Simulation summary

With r²SCAN, we obtain for AsFrO₈P₂ [P3̄] a field gradient Vzz (Fr) of 2.97 ×10²¹ V/m², a field gradient's asymmetry (Fr) of 0.00, a field gradient Vzz (As) of 0.63 ×10²¹ V/m², a field gradient's asymmetry (As) of 0.00, a quadrupole coupling size (As) of 4.75 MHz and a highest NQR line (As) of 2.37 MHz. Calculations on Fr₂O₈V₃ [P4bm] with r2SCAN+U yield a field gradient Vzz (Fr) of 11.5 ×10²¹ V/m² and a field gradient's asymmetry (Fr) of 0.53. With r²SCAN, we obtain for HfN₄Sc₂Zr [P2/m] a field gradient Vzz (Hf) of -1.08 ×10²¹ V/m², a field gradient's asymmetry (Hf) of 0.92, a quadrupole coupling size (Hf) of 88.0 MHz, a highest NQR line (Hf) of 17.1 MHz, a field gradient Vzz (Zr) of -0.45 ×10²¹ V/m² and a field gradient's asymmetry (Zr) of 0.36. Calculations on C₁₄H₁₁GdN₂O₁₁ [P1̄] with r2SCAN+rVV10 yield a field gradient Vzz (Gd) of 6.60 ×10²¹ V/m², a field gradient's asymmetry (Gd) of 0.40, a quadrupole coupling size (Gd) of 203 MHz and a highest NQR line (Gd) of 104 MHz. With r²SCAN, we obtain for Al₁₀Ta [Fd3̄m] a field gradient Vzz (Ta) of -15.1 ×10²¹ V/m², a field gradient's asymmetry (Ta) of 0.00, a quadrupole coupling size (Ta) of 1155 MHz and a highest NQR line (Ta) of 247 MHz. With r²SCAN, we obtain for O₆SnTeZn [P3̄1c] a field gradient Vzz (Zn) of 1.65 ×10²¹ V/m², a field gradient's asymmetry (Zn) of 0.00, a quadrupole coupling size (Zn) of 4.86 MHz, a highest NQR line (Zn) of 1.46 MHz, a field gradient Vzz (Sn) of 0.02 ×10²¹ V/m² and a field gradient's asymmetry (Sn) of 0.00. With r2SCAN+rVV10, we obtain for As₃La₆P₂Sb [C2/m] a field gradient Vzz (Sb) of -0.66 ×10²¹ V/m², a field gradient's asymmetry (Sb) of 0.75, a quadrupole coupling size (Sb) of 8.73 MHz, a highest NQR line (Sb) of 2.41 MHz, a field gradient Vzz (P) of -0.15 ×10²¹ V/m² and a field gradient's asymmetry (P) of 0.28. With r²SCAN, we obtain for K₂O₄Se [Fddd] a field gradient Vzz (O) of 17.0 ×10²¹ V/m², a field gradient's asymmetry (O) of 0.04, a quadrupole coupling size (O) of 10.5 MHz and a highest NQR line (O) of 3.15 MHz.